| compound | space group | system | functional | remark | result |
|---|---|---|---|---|---|
| m-hafnium(IV) oxide | - | interstitial hafnium, spin magnetic moments of 0 and 1 μB in charge states +4 and +3, respectively | DD-r²SCAN | an unsure charge correction; such values missed their lab check | Eem^vert (e⁻ capture, initial q = +4) 2.00 eV; vertical optical transition energy for electron ionization at q = +3 3.77 eV |
| H at an interstitial site in amorphous In-Ga-Zn oxide (In:Ga:Zn = 2:1:2 at. ratio) | - | -1 charge state, OH with O bonded to Zn (2.04 Å) and In×2 (2.23/2.41 Å), d(H···O) = 2.0 Å to the next O | r2SCAN meta-GGA | a learned potential made the glass; this method's wavenumbers just missed their lab check | O-H stretching frequency in the harmonic approximation 3392 cm-1; r(O–H) 0.984 Å; QTAIM charge of H 0.58 e |
| nickel monoaluminide | Pm-3m, No. 221 | sulfur interstitial defect, another low-energy site, S coordinated by 4 Ni and 2 Al, 1.51 Å from the closest ideal Al lattice site | PBEsol on rescaled r²SCAN geometries | not checked against measurements | energy relative to the most stable r2SCAN site (S with 4 Ni and 2 Al neighbors) excluding zero-point energy 0.02 eV |
| reaction in which HO2⁻ in water oxidizes the silicon–silicon bond of the Si model cluster SiH2(OH)-Si(SiH3)3 | - | extra explicit H2O: 3, etchant: 1 mol/L, reaction type: multistep oxidation | PBE0-D3(BJ)/SMD//B3LYP-D4 | this method missed its lab check | G_rel of the reactant complex (RC) at 25 °C, with the infinitely separated reactants set to zero -21.2 kJ/mol; relative Gibbs energy of TS1 (Si-O formation, 25 °C, separated reactants taken as zero) 24.1 kJ/mol; Gibbs free energy of the intermediate (adduct) relative to the separated reactants at 25 °C -0.6 kJ/mol; Gibbs energy at 25 °C of the 2nd TS (forming bond Si–O, breaking bonds Si–Si and O–O) minus that of the separated reactants 5.5 kJ/mol; G_rel of the product complex (25 °C, reference: infinitely separated reactants) -489.5 kJ/mol |
| free-standing ZrO2 slab (parent phase: polar orthorhombic Pca21, orientation: (100), cation layers: 6) | - | clean slab at +3% equibiaxial strain, polar axis along [001] | one-shot HSE06 on r²SCAN+rVV10 orbitals and geometries | not checked against measurements; it may have no barrier to the lower form; only metastable; the k-mesh can miss a band edge | IE (higher-E_vac face) 8.10 eV; surface ionization potential on the side where the vacuum level lies lower 7.95 eV; electron affinity of the surface with the higher vacuum level 2.95 eV; electron affinity of the surface with the lower vacuum level 2.80 eV; calculated E_gap (counting any surface states) 5.15 eV |
| single W atom on free-standing monolayer 1H-MoS2 with one S of the top layer substituted by O | - | adsorbed state for incidence from below | r²SCAN+rVV10 | this method missed its lab check; the atom pulls one of the sheet's from its place | out-of-plane position relative to the sheet centre plane -2.02 Å |
| methylated amorphous SiO2 as a model for SiOCH, with 2.8 Si–CH3 nm⁻² and 1.4 OH nm⁻² | - | reaction O-H* + Ru(EtCp)2 → O-Ru(EtCp)* + EtCpH (Ru(EtCp)2 = bis(ethylcyclopentadienyl)ruthenium) at a full inhibitor layer of tris(dimethylamino)(methyl)silane (bound by SiMe(NMe2)3 + H* → SiC5H15N2* + C2H7N; 0.7 per nm²), 1.45 nm² supercell, gas pressure 10 Pa | transition-state theory on ωB97M-V//r²SCAN+rVV10 | not checked against measurements; one patch of a glass that a learned potential made; the slab may have a lower form; with estimated vibrations | Arrhenius activation energy of the reaction from the adsorbed state at 250 °C 2.65 eV; log k (base 10, k in s⁻¹) for the surface reaction from the adsorbed state at 250 °C -12.4; lg(k_rev/s⁻¹), T = 250 °C 6.8; Arrhenius activation energy for desorption of the gaseous product at 250 °C 1.27 eV; log10 k in s⁻¹ for the product desorption step at 250 °C 7.0; log10 of the fraction of impinging molecules that react at 250 °C -24.1 |
| silicon (100)-(2×1) with a single bromine on each dimer atom | - | etch step (*Si)2(*SiBr)SiBr + HBr(g) → (*Si)(*SiBr)SiBr2 + *SiH (HBr breaking the Si-Si back bond), simulation cell with a 1.18 nm² cross-section parallel to the surface | RPBE//r²SCAN+rVV10 | not checked against measurements; other bonds change too; the product probably lies well above its usual form | reaction energy with the separated reactants as the zero of energy 1.97 eV |